Calculated properties

amorphous multicomponent oxide with In, Ga and Zn cations in a mole ratio of 1:4:1, Zn atom (neighbours O at 1.94, 1.95, 2.26 and 2.36 Å; H at 1.58 Å; nearest metal Ga at 2.92 Å; 1.58 Å from the defect) at interstitial H (charge -1; as H on metal; nearest metals Zn at 1.6 Å, Ga at 1.8 Å, Ga at 2.7 Å, Ga at 3.4 Å and Ga at 3.4 Å) by r2SCAN ΔSCF (remark: not checked against measurements; a learned potential made the glass; usually not the lowest form at this charge; without the cell's charged background, about 0.2 eV higher per unit of positive charge) -> Zn 2p core-level shift (CLS) from the mean Zn binding energy in the pristine film -0.06 eV
amorphous multicomponent oxide with In, Ga and Zn cations in a mole ratio of 1:1:2, O atom (bonded to 1 In, 1 Ga and 1 Zn; 2.49 Å from the defect) at an O vacancy holding one H (charge +1; as H on metal; the missing O was bonded to 1 In, 1 Ga and 1 Zn; nearest metals Ga at 1.6 Å, In at 2.1 Å, Zn at 2.4 Å, Zn at 3.2 Å and Zn at 3.3 Å) by HSE06 on r2SCAN geometries (remark: such values missed their lab check; a learned potential made the glass) -> ¹⁷O quadrupolar coupling constant C_Q 5.82 MHz
H-transfer step from adsorbed CH₃NC(CH₃)NCH₂O to the Cu(111) surface, CH₃NC(CH₃)NCH₂O* → CH₃NC(CH₃)NCHO* + H* by RPBE//rev-vdW-DF2 -> intrinsic activation energy of the surface step, from the adsorbed reactant 0.80 eV
beta-Ga2O3 (space group C2/m), C on O's site, on the O site with 4 Ga neighbours at a mean 2.01 Å, net spin 1 μB at charge -1 and 0 μB at charge -2, in a metastable form at charge -1 by DFT-HSE06 (remark: such energies were too low in their lab check) -> E_abs for electron photoemission to the conduction band from q = -2 (vertical) 1.97 eV
Ca-substituted polar orthorhombic Hf₀.₅Zr₀.₅O₂ with Ca on 3.12% of cation sites and 1.56% of the O sites vacant to compensate it, (001) film at +3% biaxial strain, one quasi-random Zr16Hf15CaO63 cell, single domain, axis 1 the long one and 3 along the polarization as counted from fluorite by DFT-PBEsol (remark: not checked against measurements) -> e33 -2.39 C/m², e31 -3.90 C/m², e32 -2.38 C/m², e15 -0.77 C/m², e24 0.31 C/m²
gas-phase reaction Zr(CH3O)(MeCp)2(CH3) → Zr(CH3O)(MeCp)2 + CH3 by ωB97M-V//PBE0-D3(BJ) (remark: not checked against measurements) -> reaction enthalpy at 298 K 250.7 kJ mol⁻¹
wurtzite ZnO:Si with 4.17% cation-site substitution and 4.17% of cation sites vacant for charge compensation, stress-free, one quasi-random Zn44Si2O48 cell by r2SCAN+rVV10 (remark: this method missed its lab check) -> ε∞ perpendicular to c 4.15, high-frequency dielectric constant parallel to the c axis 4.21
4H-SiC, carbon-site indium (In_C), 4H polytype, hexagonal (h) C site, charge +2, 3 unpaired electrons, no free-carrier scattering, 1e20 defects/cm³ by r2SCAN + T-matrix and Boltzmann transport (remark: this method missed its lab check on dopants that give free carriers; leaves out scattering by the defect's spin or reorientation) -> avg. phonon-defect scattering rate (ΔM only, f = 2 THz) 1.2 ns⁻¹, avg. phonon-defect scattering rate (ΔM only, f = 3 THz) 9.6 ns⁻¹, avg. phonon-defect scattering rate (ΔM only, f = 4 THz) 67 ns⁻¹, avg. phonon-defect scattering rate (ΔM only, f = 6 THz) 330 ns⁻¹, avg. phonon-defect scattering rate (ΔM only, f = 8 THz) 81 ns⁻¹, avg. phonon-defect scattering rate (ΔM only, f = 12 THz) 75 ns⁻¹
the gas-phase dissociation FeH(CO) → Fe(CO) + H by PBE0-D3(BJ)//ωB97X-D3(BJ) (remark: not checked against measurements; a ground state's spin is unsure) -> ΔE_diss(0 K) 3.05 eV
a free-standing (100) film of 6 cation layers cut from polar orthorhombic (Pca21) ZrO2, polar axis c, with 3 H2O taken up on each face per 26 Å² cell by one-shot HSE06 on r2SCAN+rVV10 orbitals and geometries (remark: not checked against measurements; some molecules are loosely bound and turn easily; sensitive to the arrangement of H; the k-mesh can miss a band edge) -> depth of the bulk conduction band minimum below the higher of the two surface vacuum levels 1.70 eV, electron affinity (EA) based on the bulk conduction band edge, on the side where the vacuum level is lower 1.66 eV
ion-pair production in the gas phase (e + PO(OH) → P(OH)⁺ + O⁻ + e) by ωB97M-V//ωB97X-D3(BJ) (remark: not checked against measurements) -> minimum energy thermochemically required for the reaction at 0 K 14.02 eV
fifth intermediate in the aqueous cleavage of the Si-N bond of Si(NH2)2F-N(SiH3)2 (a cluster model of silicon nitride) by H3PO4, 3 further explicit waters, etchant at 1 mol/L, associative path; at this point: adduct by ωB97M-V/SMD//B3LYP-D4 -> Si(central)–N(leaving) Wiberg index 0.44, net atomic charge of the silicon centre from intrinsic atomic orbitals 1.80 e, IAO atomic charge on the departing N atom -1.08 e